[GGA-PBEsol] InLa₂CaS [P4/mmm, #123]: computed band gap = 0.00 eV
[AM05] ordered In₀.₆Ga₀.₄As₀.₂Sb₀.₈ [R3m, #160], uniaxially strained by -2.25% along [0001], zero transverse strain: computed band gap = 0.00 eV
[HSE06] Al₂BP₃ [P3m1, #156]: computed band gap = 1.82 eV
[GGA-PBEsol] AgNaBeSiSe₄ [I4̄, #82]: computed band gap = 1.47 eV
[HISS+SOC] Ba3La3YO9 [R3]: computed band gap = 5.04 eV
[HSE06] PbSiN₂ [I4̄2d, #122]: computed band gap = 0.96 eV
[TPSSh] SnRhZrLi [F4̄3m, #216], -2.25% biaxial strain in (001), no Poisson relaxation: computed band gap = 1.82 eV
[PBEsol0] Rb₃BAs₂ [C2/c, #15]: computed band gap = 2.70 eV